Calculated properties

According to M06-SX, YS2 (P-1) has an atomic volume of 23 Å3/atom.

At the optPBE-vdW level, a neutral Co-on-Zn antisite in MnRhCoZn (F-43m) (32-atom cell) shows a DOS within ~0.4 eV of EF of 1.209 states/eV per atom, a spin polarization around the Fermi energy of 14.06 %, a cell spin magnetic moment of 34.22 μB and a maximum local spin moment of 3.120 μB.

At the SevenNet-0 (machine-learned potential) level, the (11-20) HCoOCl surface (P63mc, #186) (4.9 Å thin film) shows an E_surf of 0.3 J m-2.

According to r²SCAN, a W substitutional on Sc (W_Sc) (5-fold site) in Sc2Te (I4/mmm, #139) (on 1 of 20 sublattice sites) has a DOS within ~0.4 eV of EF of 0.872 states/eV per atom.

According to r²SCAN+D3(BJ), a neutral Mg-site vacancy (V_Mg) in MgY2HfO6 (R3, #146) (40 atoms/cell) (remark: doubtful: the cell isn't fully relaxed) has a cell spin magnetic moment of 2 μB and a maximum local spin moment of 0.548 μB.

According to HSE, a B substitutional on C (B_C) in MgSc2CSb (P2/m, #10) (on 1 of 6 sublattice sites) has a DOS within ~0.4 eV of EF of 0.285 states/eV per atom.

According to HSE, a neutral C interstitial in ScPd5Te (P4/mmm) (28-atom cell) has a DOS within ~0.4 eV of EF of 0.328 states/eV per atom.

At the GGA-PBEsol level, a neutral Co-on-Li antisite in LiZrCoGe (F-43m) (32-atom cell, from the pure elements) shows a formation energy of 0.9 eV.